Compound, Symmetry, Case, Theory, Remark, Result, expt.
orthorhombic ordered Sr₀.₅Ca₀.₅PdAg, "Imm2, No. 44", -, DFT-HSE06, -, calculated band gap 0.00 eV, -
antifluorite dimagnesium carbide, -, "point defect Sn(Mg), 1 in every 32 substituted", r2SCAN+rVV10, "doubtful: the moment doesn't fit the electron count, so bands are partly filled on this k-mesh", net spin moment of the cell 0.963 μB; largest spin moment on one atom 0.010 μB, -
NbW4Mo5, P4/mmm, "(101) surface, 9.3 Å film", AM05, doubtful: it includes the strain energy of another functional's geometry, surface energy 3.93 J/m2, -
langasite Ba₃Fe₃Si₂TaO₁₄, -, -, DFT-r2SCAN, not the ground state, largest spin moment on one atom 3.874 μB, -
monoclinic ordered AlP₀.₁₂₅As₀.₆₂₅Sb₀.₂₅, "Pm, No. 6", "neutral point defect V(Al) (site 7 of 8), 64-atom host supercell", mTASK, "doubtful: the moment doesn't fit the electron count, so bands are partly filled on this k-mesh", net spin moment of the cell 2 μB; largest spin moment on one atom 0.350 μB, -
tetragonal ordered W₀.₅Mo₀.₅Si, "P4mm, No. 99", "(110) surface plane, 8.9-Å-thick slab", DFT-r2SCAN, -, work function 4.50 eV, -
triclinic Pt₂Pd₄GeSi₂, "P1, No. 1", "neutral point defect V(Si) (site 2 of 2), 27-atom host supercell", DFT-HSE06, -, density of states within about 0.4 eV of the Fermi level 0.270 states/eV per atom, -
monoclinic BeZnTeS, "Cm, No. 8", -, BEEF-vdW, -, volume 21.7 Å³/atom, -
PdP2S6, C2, "sheet, 1 layer", DFT (LDA), -, electron affinity 5.41 eV, -
trigonal GaAl₂PSb₂, "P3m1, No. 156", "point defect In(Al) (next to 4 Sb), 1 in every 18 substituted", N12, doubtful: it includes the strain energy of another functional's geometry, substitution energy 0.23 eV, -
tetragonal Sc₂MoSi₂, "P4/mbm, No. 127", "(100) surface plane, 6.7-Å-thick slab", DFT-HSE06, -, density of states within about 0.2 eV of the Fermi level 0.662 states/eV per atom, -
tetragonal ordered Cd₀.₅Hg₀.₂₅Zn₀.₂₅Te, "P4̄2m, No. 111", "neutral point defect Te(Hg), 32-atom host supercell", DFT-r2SCAN, -, calculated widest gap near the Fermi level 0.865 eV; calculated gap between filled and empty levels 0.865 eV, -
tetragonal ordered Ge₀.₃₇₅Si₀.₆₂₅, "P4̄m2, No. 115", "neutral point defect Si(Ge) (site 1 of 2), in the germanium-rich limit, using a cell of 32 atoms", MACE-MPA-0 (machine-learned potential), -, formation energy -0.10 eV, -
Sc3Zr, P-6m2, "(11-20) surface, 8.1 Å film", DFT-r2SCAN, -, mean distance to the nearest neighbour 3.072 Å; distance between the film's outermost nuclei 6.564 Å; shortest distance between two atoms 3.005 Å, -
MgLaPd4In2, R-3m, "(11-20) surface, 6.8 Å film", DFT-r2SCAN, -, work function 3.90 eV, -
hexagonal ordered Ba₀.₅Sr₀.₅O, "P6̄m2, No. 187", -, DFT-r2SCAN, -, lattice constant a 3.667 Å; lattice constant c 6.433 Å; density 5.695 g/cm³; mean distance to the nearest neighbour 2.637 Å; shortest distance between two atoms 2.614 Å, -
Sr2AgGa, Amm2, "K substituting for Sr (next to 4 Ag and 3 Ga), 1 in 12", DFT-r2SCAN, -, density of states within about 0.4 eV of the Fermi level 0.723 states/eV per atom, -
LaPb, I41/amd, -, DFT-HSE06, doubtful: it includes the strain energy of another functional's geometry, formation energy -0.72 eV/atom, -
PtPdSi, P4/nmm, "Ga substituting for Si, 1 in 8", HSEsol, -, density of states within about 0.4 eV of the Fermi level 0.104 states/eV per atom, -
rhombohedral Zr₃Pd₄, "R3̄, No. 148", -, DFT-r2SCAN, -, density of states within about 0.4 eV of the Fermi level 0.708 states/eV per atom, -
tetragonal MgGa₂, "I4/mmm, No. 139", "(110) surface plane, 10.7-Å-thick slab", r2SCAN+SOC, -, density of states within about 0.2 eV of the Fermi level 0.391 states/eV per atom, -
hexagonal Sc₆RuGa₂, "P6̄2m, No. 189", "(101̄0) surface plane, 6.6-Å-thick slab", DFT (LDA), -, work function 3.01 eV, -
cubic PdBiS, "P2₁3, No. 198", "neutral point defect V(Pd), relative to the pure elements, supercell of 24 atoms", PET-OMAD-S (machine-learned potential), -, formation energy 1.20 eV, -
hexagonal Y₂PtAs₂, "P6₃mc, No. 186", "(112̄0) surface plane, 8.5-Å-thick slab", DFT-PBEsol, doubtful: the gap is so narrow that the bands may be crossed or inverted, calculated band gap 0.06 eV, -
hexagonal NbTe₂ (niobium ditelluride), "P6̄m2, No. 187", -, rVV10, -, density of states within about 0.4 eV of the Fermi level 0.813 states/eV per atom, -
tetragonal Pd₉Au₂Zn, "P4/mmm, No. 123", "point defect Cu(Pd) (site 1 of 4), 1 in every 18 substituted", DFT-r2SCAN, -, lattice constant a 3.954 Å; lattice constant c 11.55 Å; mean distance from the doped site to its 12 nearest neighbours 2.688 Å; change in volume per atom -0.913 %, -
hexagonal LiSrP, "P6̄m2, No. 187", "point defect La(Sr), 1 in every 8 substituted", r2SCAN+rVV10, -, substitution energy -0.03 eV, -
tetragonal Ca₂BiAs, "P4/mmm, No. 123", "(110) surface plane, 5.0-Å-thick slab", DFT-r2SCAN, -, work function 3.64 eV, -
cubic VCrMnSi, "F4̄3m, No. 216", "(110) surface plane, 4.0-Å-thick slab", DFT-r2SCAN, doubtful, calculated band gap 0.00 eV, -
trigonal Ti₅Ni₇, "P3̄m1, No. 164", "point defect Pd(Ni) (12-fold site), 1 in every 21 substituted", DFT-r2SCAN, -, lattice constant a 4.816 Å; lattice constant c 7.739 Å; mean distance from the doped site to its 12 nearest neighbours 2.664 Å; change in volume per atom 1.305 %, -
8H-silicon carbide, -, "point defect O(C) (site 3 of 4), x_O = 12.5%", DFT-r2SCAN, -, calculated widest gap near the Fermi level 0.569 eV; calculated gap between filled and empty levels 0.156 eV, "undoped SiC (8H, P63mc): band gap = 2.86 eV (indirect, exciton gap)"
hexagonal Ti₆VSb₂, "P6̄2m, No. 189", -, SCAN+rVV10, -, density of states within about 0.4 eV of the Fermi level 0.970 states/eV per atom, -